Simulation summary

CsNaZnS2 (I-4m2) was studied in LDA+U, where its incompressibility equals 33 GPa.

Within PET-OMat-S (machine-learned potential), orthorhombic cadmium lead selenide Cd3PbSe4 (Pmmm) is found to have an incompressibility of 54 GPa.

orthorhombic Ba-Zn-Cd-Sn compound Ba4Zn3CdSn4 (Imm2) was studied in DFT-PBEsol, where its incompressibility equals 39 GPa.

monoclinic calcium tin lead telluride Ca3SnPb2Te6 (C2/m) was studied in PET-OMat-S (machine-learned potential), where its incompressibility equals 40 GPa.

Within SevenNet-l3i5 (machine-learned potential), NdPdGa6 (P4/mmm) is found to have an incompressibility of 75 GPa.

tetragonal tin silicide Sn3Si5 (I-42m) was studied in DFT (LDA), where its incompressibility equals 71 GPa.

NiVP2 (P63/mmc) was studied in DFT-PBEsol, where its incompressibility equals 192 GPa.

trigonal As1 Ca1 Mg2 P1 (P-3m1) (m/n superlattice, m = 2, n = 2) was studied in DFT-PBEsol, where its incompressibility equals 57 GPa.

Within DFT-PBEsol, KGeO6I (P312) is found to have an incompressibility of 59 GPa.

Within PET-OMat-S+D3(BJ) (machine-learned potential), Mg2SCl2 (R-3m) is found to have an incompressibility of 35 GPa.

orthorhombic Cu-Al compound Cu5Al3 (Cmmm) was studied in DFT-PBEsol, where its incompressibility equals 142 GPa.

cubic Fe-Mo-Mn compound FeMo2Mn (F-43m) was studied in DFT-PBEsol, where its incompressibility equals 244 GPa.

Within optPBE-vdW, In6NP4As (P3m1) is found to have an incompressibility of 59 GPa.

trigonal Se1 Sr3 Te2 (P-3m1) was studied in MACE-MPA-0 (machine-learned potential), where its incompressibility equals 35 GPa.

Within DFT-PBEsol, Mg4PtCu (I422) is found to have an incompressibility of 72 GPa.

Within PET-OMat-S (machine-learned potential), Mo2InGaO8 (Imm2) is found to have an incompressibility of 183 GPa.

Within vdW-DF-cx, cubic Ba-Au-Cu compound Ba2AuCu (Fm-3m) is found to have an incompressibility of 41 GPa.

HfFeCoGa (F-43m) was studied in PET-OMat-S (machine-learned potential), where its incompressibility equals 172 GPa.

Within SevenNet-0 (machine-learned potential), rhombohedral Ge1 Pt2 Sn1 Zr2 (R3m) is found to have an incompressibility of 123 GPa.

Within SevenNet-l3i5 (machine-learned potential), rhombohedral cesium iridium telluride CsIrTe2 (R-3m) is found to have an incompressibility of 48 GPa.

cubic Ti-V-Mo compound TiV2Mo (F-43m) was studied in DFT-PBEsol, where its incompressibility equals 190 GPa.

Within DFT-PBEsol, tetragonal Nb-Cu-Al compound Nb4CuAl (I422) is found to have an incompressibility of 177 GPa.

orthorhombic Mg2 Pb1 S2 Se1 (Cmc2_1) was studied in PET-MAD-S 1.6 (machine-learned potential), where its incompressibility equals 46 GPa.

Within DFT-PBEsol, hexagonal Sr-Pt-Cu compound SrPtCu4 (P-6m2) is found to have an incompressibility of 114 GPa.

Within DFT-PBEsol, cubic Na-Cd-Pb compound Na2CdPb (F-43m) is found to have an incompressibility of 28 GPa.

orthorhombic barium lead sulfide BaPb3S4 (Cmmm) was studied in PET-MAD-S 1.6 (machine-learned potential), where its incompressibility equals 52 GPa.

Within DFT-PBEsol, cubic cobalt tin germanide Co4SnGe7 (P-43m) is found to have an incompressibility of 135 GPa.

cubic As3 Sb1 Y4 (Pm-3m) was studied in PET-OMAD-S (machine-learned potential), where its incompressibility equals 66 GPa.

Within PET-OMat-S (machine-learned potential), orthorhombic Ca-Pd-Cu compound CaPdCu (Imma) is found to have an incompressibility of 79 GPa.

orthorhombic indium aluminum nitride InAl4N5 (Imm2) was studied in PET-OMat-S (machine-learned potential), where its incompressibility equals 174 GPa.

monoclinic barium hafnium zirconium phosphide Ba2HfZrP4 (P2/m) was studied in DFT (r2SCAN), where its incompressibility equals 76 GPa.

Within DFT-PBEsol, tetragonal F1 Na2 O3 Sb1 (I4mm) is found to have an incompressibility of 89 GPa.